Computed values

1. cubic SZn, temperature: 300, grain: 20: DFT-r2SCAN r2SCAN-BTE phonon thermal conductivity at 300 K, maximised over all directions 36.10 W/m·K, isotopically pure average lattice thermal conductivity at 300 K (r2SCAN, BTE) 40.66 W/m·K, r2SCAN BTE 4ph share of heat-carrying phonon scattering at T = 300 K 18.6 %, phonon MFP at 50% of cumulative κL at 300 K from the Boltzmann transport equation with r2SCAN 290.8 nm, lattice contribution to the thermal conductivity along a at 300 K (Boltzmann transport, r2SCAN functional) 36.10 W/m·K, BTE-calculated b-direction phonon thermal conductivity κph at 300 K in r2SCAN 36.10 W/m·K; vs experimental value: thermal conductivity = 26.5 W/(m K) (zincblende, 273 K)
2. Be₂PoTe (P3m1, no. 156), temperature: 300: r²SCAN+rVV10 r2SCAN-BTE phonon thermal conductivity at 300 K, maximised over all directions 43.66 W/m·K, isotopically pure average lattice thermal conductivity at 300 K (r2SCAN, BTE) 47.52 W/m·K, r2SCAN BTE 4ph share of heat-carrying phonon scattering at T = 300 K 9.5 %, phonon MFP at 50% of cumulative κL at 300 K from the Boltzmann transport equation with r2SCAN 127.1 nm, lattice contribution to the thermal conductivity along a at 300 K (Boltzmann transport, r2SCAN functional) 43.66 W/m·K, BTE-calculated b-direction phonon thermal conductivity κph at 300 K in r2SCAN 43.66 W/m·K
3. ordered Cd₀.₅Zn₀.₅Sb (P2₁/c, no. 14): DFT-r2SCAN r2SCAN-BTE phonon thermal conductivity at 300 K, maximised over all directions 1.33 W/m·K, isotopically pure average lattice thermal conductivity at 300 K (r2SCAN, BTE) 1.17 W/m·K, r2SCAN BTE 4ph share of heat-carrying phonon scattering at T = 300 K 12.0 %, phonon MFP at 50% of cumulative κL at 300 K from the Boltzmann transport equation with r2SCAN 66.1 nm, lattice contribution to the thermal conductivity along a at 300 K (Boltzmann transport, r2SCAN functional) 1.31 W/m·K, BTE-calculated b-direction phonon thermal conductivity κph at 300 K in r2SCAN 1.00 W/m·K
4. Al₃CaGaN₄O (R3m, no. 160), temperature: 300: DFT-r2SCAN r2SCAN-BTE phonon thermal conductivity at 300 K, maximised over all directions 69.16 W/m·K, isotopically pure average lattice thermal conductivity at 300 K (r2SCAN, BTE) 56.05 W/m·K, r2SCAN BTE 4ph share of heat-carrying phonon scattering at T = 300 K 4.0 %, phonon MFP at 50% of cumulative κL at 300 K from the Boltzmann transport equation with r2SCAN 67.0 nm, lattice contribution to the thermal conductivity along a at 300 K (Boltzmann transport, r2SCAN functional) 69.16 W/m·K, BTE-calculated b-direction phonon thermal conductivity κph at 300 K in r2SCAN 69.16 W/m·K
5. AuCuTe₄W (Ama2, no. 40): r²SCAN+rVV10 r2SCAN-BTE phonon thermal conductivity at 300 K, maximised over all directions 2.55 W/m·K
6. ZnAl2Si4P2S (R3m), temperature: 300, grain: 20: DFT-r2SCAN r2SCAN-BTE phonon thermal conductivity at 300 K, maximised over all directions 26.69 W/m·K, isotopically pure average lattice thermal conductivity at 300 K (r2SCAN, BTE) 21.66 W/m·K, r2SCAN BTE 4ph share of heat-carrying phonon scattering at T = 300 K 8.3 %, phonon MFP at 50% of cumulative κL at 300 K from the Boltzmann transport equation with r2SCAN 57.7 nm, lattice contribution to the thermal conductivity along a at 300 K (Boltzmann transport, r2SCAN functional) 26.69 W/m·K, BTE-calculated b-direction phonon thermal conductivity κph at 300 K in r2SCAN 26.69 W/m·K
7. NaAgZn4Sc2O8 (R-3m), temperature: 300: DFT-r2SCAN r2SCAN-BTE phonon thermal conductivity at 300 K, maximised over all directions 16.40 W/m·K, isotopically pure average lattice thermal conductivity at 300 K (r2SCAN, BTE) 12.68 W/m·K, r2SCAN BTE 4ph share of heat-carrying phonon scattering at T = 300 K 9.5 %, phonon MFP at 50% of cumulative κL at 300 K from the Boltzmann transport equation with r2SCAN 26.9 nm, lattice contribution to the thermal conductivity along a at 300 K (Boltzmann transport, r2SCAN functional) 16.40 W/m·K, BTE-calculated b-direction phonon thermal conductivity κph at 300 K in r2SCAN 16.40 W/m·K
8. Lu2Be2CoAlO8 (P21/c), temperature: 300: DFT-r2SCAN r2SCAN-BTE phonon thermal conductivity at 300 K, maximised over all directions 14.69 W/m·K, isotopically pure average lattice thermal conductivity at 300 K (r2SCAN, BTE) 13.09 W/m·K, r2SCAN BTE 4ph share of heat-carrying phonon scattering at T = 300 K 2.7 %, phonon MFP at 50% of cumulative κL at 300 K from the Boltzmann transport equation with r2SCAN 99.9 nm, lattice contribution to the thermal conductivity along a at 300 K (Boltzmann transport, r2SCAN functional) 14.53 W/m·K, BTE-calculated b-direction phonon thermal conductivity κph at 300 K in r2SCAN 14.69 W/m·K